Calculated properties

MS-B86bl gives a neutral titanium vacancy defect in Ni$_2$TaTiSi$_2$ [Amm2, No. 38] (24 atoms/cell) a density of states within about 0.4 eV of the Fermi level of 0.665 states/eV per atom. PBEsol+SOC gives LaB$_2$C [R$\bar{3}$m, No. 166] a density of states within about 0.4 eV of the Fermi level of 0.301 states/eV per atom. r2SCAN+rVV10 gives a sulfur-for-arsenic substitution (site 1 of 2) in In$_4$NAs$_3$ [Amm2, No. 38] (1 in every 12 substituted) a density of states within about 0.4 eV of the Fermi level of 0.094 states/eV per atom. SCAN+rVV10 predicts that a neutral nitrogen vacancy defect (next to 4 Hf and 2 Sc) in Hf$_3$ScN$_4$ [Pm$\bar{3}$m, No. 221] (32 atoms/cell) has a density of states within about 0.4 eV of the Fermi level of 0.299 states/eV per atom. LDA predicts that Sn$_4$AuNi [P4/mmm, No. 123] has a density of states within about 0.4 eV of the Fermi level of 0.437 states/eV per atom. r2SCAN+D3(BJ) gives AlHgAg$_2$Sc$_4$ [C2/m, No. 12] a density of states within about 0.4 eV of the Fermi level of 0.759 states/eV per atom. GGA-PBEsol gives Pt substituting for Co (site 1 of 3) in Sc6IrCo5 [C2/m] (1 in 15) a density of states within about 0.4 eV of the Fermi level of 0.505 states/eV per atom, a spin polarisation near the Fermi level of 10.33 % and a largest spin moment on one atom of 0.333 μB. HSE predicts that Sr$_4$Pd$_4$Au$_4$As$_4$BiSb$_3$ [I4mm, No. 107] has a density of states within about 0.4 eV of the Fermi level of 0.343 states/eV per atom and an energy of mixing from SrPdAuAsSb and SrPdAuAsBi in the P4/nmm structure of -2.483 meV/atom. GGA-PBEsol gives substitutional bismuth in Na [Im$\bar{3}$m, No. 229] (1 in every 32 substituted) (remark: doubtful: the k-mesh, or the interpolation on it, may be too coarse) a density of states within about 0.4 eV of the Fermi level of 0.486 states/eV per atom. r²SCAN gives a silicon-for-aluminum substitution in AlTi$_2$N [P6$_3$/mmc, No. 194] (Si doping level: 25%) a density of states within about 0.4 eV of the Fermi level of 0.422 states/eV per atom. r2SCAN+rVV10 gives ScMnRuSi2 [I-4m2] a density of states within about 0.4 eV of the Fermi level of 0.362 states/eV per atom, a spin polarisation near the Fermi level of 14.92 % and a largest spin moment on one atom of 2.941 μB. WC predicts that BaSr2TiAl2O9 [P-3m1] (remark: doubtful: the average over energy may be far from the value at the Fermi level itself, and can even change the other way) has a density of states within about 0.4 eV of the Fermi level of 0.619 states/eV per atom.